First-principles data

- Cu2O (space group Pn-3m, cubic), point defect Bi_Cu: r2SCAN with HSE06 band edges most positive stable charge 2 e, lowest stable charge state -1 e
- diamond-cubic Ge (space group Fd-3m), interstitial N: HSE06 (remark: a further charge may be stable; a lower state may be missing; this method missed its lab check) most positive stable charge 0.00 e, lowest stable charge state -1 e
- α-Al2O3 (space group R-3c), C on O's site: HSE06 (remark: a further charge may be stable) most positive stable charge 4 e, lowest stable charge state -2 e
- rutile SnO2 (space group P4_2/mnm, tetragonal), point defect Fe_i: r2SCAN with HSE06 band edges (remark: a lower state may be missing; a further charge may be stable) most positive stable charge 4 e, lowest stable charge state 1 e
- beta-MoSi2, point defect Bi_Si: r2SCAN with HSE06 band edges (remark: a further charge may be stable; this method missed its lab check) most positive stable charge 1 e, lowest stable charge state 0.00 e
- rhombohedral BaTiO3, point defect C_Ti: r2SCAN with HSE06 band edges (remark: the carriers may be the host's own; a charge may not be stable; a further charge may be stable) most positive stable charge 4 e
- ZrO2 (space group Pca21), Ru on Zr's site: HSE06 (remark: a charge may not be stable; the carriers may be the host's own) most positive stable charge 3 e
- zincite (ZnO), point defect Cl_O: r2SCAN with HSE06 band edges (remark: a further charge may be stable; this method missed its lab check) most positive stable charge 1 e, lowest stable charge state 0.00 e
- alpha-GeSe (space group Pnma, orthorhombic), point defect N_Se: r2SCAN+rVV10 with HSE06 band edges (remark: this method missed its lab check) most positive stable charge 0.00 e, lowest stable charge state -1 e
- α-GeTe (space group R3m), Bi on Ge's site: HSE06 (remark: a further charge may be stable; this method missed its lab check) most positive stable charge 1 e, lowest stable charge state 0.00 e
- cubic Sc2O3 (space group Ia-3), As on O's site: DD-RSH-CAM (remark: a further charge may be stable; this method missed its lab check) most positive stable charge 5 e, lowest stable charge state -1 e
- WO3 (space group P2_1/c, monoclinic), point defect Cl_i: HSE06 (remark: a lower state may be missing; a further charge may be stable; this method missed its lab check) most positive stable charge 3 e, lowest stable charge state -1 e
- h-BN (space group P63/mmc), interstitial Mg: r2SCAN+rVV10 with HSE06 band edges (remark: a lower state may be missing; the carriers may be the host's own; a further charge may be stable) most positive stable charge 2 e, lowest stable charge state 1 e
- ordered Hf0.5Zr0.5O2 (space group P-1, triclinic), point defect Cu_i, chemically ordered alloy: HSE06 (remark: a further charge may be stable; a lower state may be missing; this method missed its lab check) most positive stable charge 3 e, lowest stable charge state -1 e
- ZrSiO4 (space group I4_1/amd, tetragonal), point defect Au_Si: DD-RSH-CAM most positive stable charge 1 e, lowest stable charge state -3 e
- wurtzite InN (space group P63mc), Ce on In's site: HSE06 (remark: a further charge may be stable; this method missed its lab check) most positive stable charge 1 e, lowest stable charge state 0.00 e